Calculations on a (0 0 1) slab of Cr2ZrS4 in C2/m, monoclinic (5.4 Å thin film) with BEEF-vdW yield a WF of 5.03 eV. With r²SCAN, we obtain for a free-standing 2D crystal of TiSn4Se10 a conduction band minimum below the vacuum level of 5.72 eV. Calculations on Sr3Au2Sn4 in C2/m, monoclinic with PBEsol yield a Debye temperature Θ_D from the average sound velocity of 202.2 K. With r²SCAN, we obtain for Zn substituting for Ga (next to 1 Ga and 3 Te) in a sheet of Ga2TeS (1 in 18) an a of 3.818 Å, an out-of-plane distance between the outermost atoms of 4.910 Å, an average bond length at the dopant site (4 nearest neighbors) of 2.570 Å and a change in the in-plane area per atom of -1.892 %. Calculations on sulfur on the fluorine site in Cs3TeO3F3 in R3, rhombohedral (substitution level 1/9) with HSE06 yield an energy of substitution of 4.77 eV. Calculations on the (100) surface of USbS in P4/nmm (4.0 Å film) with LDA (remark: doubtful: it includes the strain energy of another functional's geometry) yield a surface energy per unit area of 0.98 J m⁻². Calculations on Sn3Te in P4/mmm, tetragonal with PET-OMat-S (machine-learned potential) yield a cell volume per atom of 30.6 Å^3/atom. With HSE06, we obtain for a neutral Co vacancy in RhCo2 in Fd-3m (24-atom cell, Co-rich) (remark: doubtful: it includes the strain energy of another functional's geometry) a defect formation enthalpy ΔH_f of 1.33 eV. With HLE16, we obtain for a (1 0 0) slab of GaAl2P2Sb in I-4m2, tetragonal (8.0 Å thin film) a computed E_gap of 1.53 eV. With r2SCAN-L, we obtain for a neutral Si vacancy (site 5 of 7) in Ge2Si7C in R3m (30-atom cell, from the pure elements) (remark: doubtful: it includes the strain energy of another functional's geometry) a defect formation enthalpy ΔH_f of 1.17 eV. With PBEsol, we obtain for Si substituting for C (site 1 of 2) in Hf4C3O in Cmmm (1 in 12) an energy of substitution of 4.07 eV. With r2SCAN+D3(BJ), we obtain for neutral interstitial indium in In2Sb2SeTe5 in Cm, monoclinic (30 atoms/cell) a density of electronic states g(E) within roughly 0.4 eV on either side of the Fermi level of 0.290 states/eV per atom. Calculations on SrMo8C9 in R3m (close pair) with HSE12 (remark: doubtful: it includes the strain energy of another functional's geometry) yield a binding energy E_b of the defect pair (negative for attraction) of -4.309 eV. Calculations on CsCaHF2 in P4/mmm, tetragonal with HSE06 yield a computed E_gap of 5.58 eV. Calculations on the (100) surface of Rb2MgClBr3 in Immm (10.0 Å film) with PBEsol yield an IP of 5.65 eV. Calculations on the neutral ruthenium vacancy in NbMo2RuN4 in P3m1, trigonal (32-atom cell, chemical potentials of the pure elements) with PBEsol yield a defect formation enthalpy ΔH_f of -2.11 eV. Calculations on WRuCu2Al6 in Amm2 with HISS+SOC yield a density of electronic states g(E) within roughly 0.2 eV on either side of the Fermi level of 0.308 states/eV per atom. With PBEsol, we obtain for a neutral copper-on-zinc antisite in La4CuZn in P4/mmm, tetragonal (24-atom cell, chemical potentials of the pure elements) a defect formation enthalpy ΔH_f of 0.42 eV. Calculations on a (0 1 0) slab of Li2TaO3 in C2/m, monoclinic (13.2 Å thin film) with r²SCAN yield an IP of 3.60 eV. Calculations on Ti8Ni2CuAg in I4/mmm, tetragonal with r2SCAN+rVV10 yield an E_form of -0.18 eV/atom. Calculations on a (11-20) slab of Zr2TiVC4 in R3m, rhombohedral (7.9 Å thin film) with HSE06 yield a density of electronic states g(E) within roughly 0.2 eV on either side of the Fermi level of 0.209 states/eV per atom. With HSE06, we obtain for a thin film exposing the (010) face of CaInBr3 (around 14 angstroms thick, outermost indium swapped out for silver) a computed E_g^dir of 3.883 eV. Calculations on Mg2Fe3P in R-3m, rhombohedral with LDA (remark: not the ground state) yield an E_form of -0.30 eV/atom. Calculations on Co3IrSb4P4 in P1, triclinic with AK13 yield an electron effective mass of 0.44 m0.